Calculated properties

BEEF-vdW run on YNi₃Zn₂ (P6/mmm) finished: volume = 15.1 Å^3/atom
M06-2X run on TlAlPAs (P3m1) finished: calculated band gap = 2.62 eV